2H-SiC [P63mc], started as wurtzite / PET-OMat-S (machine-learned potential) / energy relative to the R3m structure 7.28 meV/atom